Simulation summary

rev-vdW-DF2 run on Al(CH3)2Cl + RuF5 → Al(CH3)2ClF + RuF4 reaction with all species adsorbed on Al/Ru-terminated RuAl(110) (remark: this method missed its lab check; the path may rise further; only an estimate, as no saddle converged; further bonds break past the saddle) finished: activation barrier from the separately adsorbed reactants = 0.25 eV
TASK run on extra oxygen atom in an interstitial position near the SiO2/SiC(1-100) boundary (4H polytype), 1.8 Å into the 4H-SiC from interface 2, bonded to 1 C + 1 Si at charge +2, bonded to 3 Si at charge -2 (remark: one site in one model; shallow levels aren't counted; includes a wider rearrangement of the stack; the defect moves or rebonds away from this site) finished: stable charge across the gap of 4H-SiC = 0.00 e
HSE06 run on Ga7AlAs8 (space group F-43m), vanadium (V, which isn't a vacancy) on Al's site, an ordered alloy (remark: this method missed its lab check on levels) finished: emission width at 300 K (hole capture at charge -1) = 0.22 eV
DD-RSH-CAM run on CN4Si2 (space group Aea2, orthorhombic), substitutional Mo impurity at the Si site (MoSi) finished: zero phonon line (hole capture at charge -1) = 4.50 eV, relaxation energy (hole capture at charge -1) = 1.33 eV, mean phonon energy (hole capture at charge -1) = 91 meV, classical barrier to nonradiative capture (hole capture at charge -1) = 1.90 eV, emission peak if radiative (hole capture at charge -1) = 3.18 eV, emission width at 300 K (hole capture at charge -1) = 0.84 eV
LDA run on perovskite SrZrO3 with 2 substitutional Na_Sr and 1 V_O in 8 formula units, lowest arrangement found, stress-free, space group Pm, pseudocubic axes a ≤ b ≤ c (remark: the same calculation in r2SCAN+rVV10 missed its lab check; the cell is polar, so this may be a frozen ferroelectric's response) finished: soft-mode frequency along a = 76 cm-1, soft-mode frequency along b = 211 cm-1, soft-mode frequency along c = 103 cm-1, soft-mode share of the ionic permittivity along a = 0.18, soft-mode share of the ionic permittivity along b = 0.11, soft-mode share of the ionic permittivity along c = 0.11
HSE06 ΔSCF on r2SCAN+rVV10 geometries run on clean m-ZrO2(-111), F atom (bonded to Si, and to Zr of the surface; F-Si 1.67 Å, F-surface Zr 2.35 Å) of intact adsorbed SiF4, coverage 0.75 per nm² (remark: not checked against measurements; at best metastable, as a reacted form is lower) finished: core-level F 1s binding-energy shift (relative to F bonded to Si in gaseous SiF4) = -2.76 eV
ωB97M-V/SMD//B3LYP-D4 run on germanium-silicon bond oxidation by an aqueous etchant of H2O2 plus HCl in the Ge(SiH3)3-SiH3 cluster used to model SiGe, 3 further explicit waters, etchant at 1 mol/L, its parts already together, one-step oxidation (remark: this method missed its lab check) finished: Gibbs energy of the reactant complex relative to the separated reactants (25 °C) = 32.0 kJ/mol, Gibbs energy of the transition state relative to the separated reactants (Ge-O forms, Si-O forms, Ge-Si breaks, O-O breaks and H transfer, 25 °C) = 137.1 kJ/mol, Gibbs energy of the product complex relative to the separated reactants (25 °C) = -413.6 kJ/mol
B3LYP-D4/C-PCM run on second transition state in the aqueous oxidation of the Ge-Si bond of GeH(SiH3)(OH)-SiH3 (a cluster model of SiGe) by H2O2 with HF, 3 further explicit waters, etchant at 1 mol/L, its parts already together, multistep oxidation; at this point: Ge-O forms, Si-O forms, Ge-Si breaks, O-O breaks and 2 H transfers finished: Ge-Si distance (bond to the leaving group) = 3.204 Å, magnitude of the imaginary frequency = 538 cm-1, Ge-O distance (forming bond) = 2.439 Å, angle between the forming bond and the bond to the leaving group = 81 degrees
rev-vdW-DF2 run on bare Ru(0001), band of the symmetric C-H stretch of CH3 bonded to In (2 modes per cell) at the reacting site after the step InMe3 → InMe2* + Me*, 1.0 nm² cell (remark: such values missed their lab check in r2SCAN+rVV10; the product may have lower forms) finished: harmonic wavenumber (intensity-weighted mean) = 2938 cm-1
rev-vdW-DF2 run on α-quartz SiO2(10-10) with a vicinal silanol density of 7.6 nm⁻², band of the symmetric Si-C stretch of CH3 bonded to Si (mixed with the symmetric Si-O stretch of O bonded to two Si; one mode per cell) at the reacting site after the step O-H* + SiMe3(NMe2) → O-SiMe3* + HNMe2, 1.3 nm² cell (remark: not checked against measurements; the product may have lower forms; less sure, as it couples to atoms that were held) finished: infrared intensity (per cell, field normal to the surface) = 2.3 km/mol
harmonic transition-state theory on r2SCAN+rVV10//rev-vdW-DF2 run on the reaction NbCl5* → NbCl4* + Cl* on Si-terminated NbSi2(10-12) precovered with 6.5 CH3 per nm², 1.53 nm² cell (remark: the same calculation in rev-vdW-DF2 missed its lab check on clean surfaces' barriers; the surface itself rearranges; includes a transfer of charge that depends on the cell, and is probably overstated; the layer rearranges into a higher form than its reference, and a lower one may exist; may include a further rebuilding of the surface; getting through the layer probably has a higher barrier; may be too fast, as any rise to the separated fragments isn't counted) finished: log10 of the forward rate constant in s⁻¹ (200 °C) = -2.7, log10 of the forward rate constant in s⁻¹ (300 °C) = -0.5, log10 of the forward rate constant in s⁻¹ (400 °C) = 1.0
HSE06 on r2SCAN+rVV10 geometries run on a free-standing (011) film of 8 cation layers cut from polar orthorhombic (Pca21) Hf0.5Zr0.5O2, polar axis c, Hf and Zr in alternate planes, with 2 × (F⁻ added on the positive face and O replaced by F on the negative face) per 37 Å² cell (remark: not checked against measurements; includes the effect of the field from its faces' net charge; it may have no barrier to the lower form; only metastable) finished: excess energy per surface area (mean of both faces, relative to the crystal and free HF and H2O at 0 K) = 0.678 J/m², energy relative to the bulk monoclinic (P21/c) phase and free HF and H2O at 0 K = 264.8 meV per cation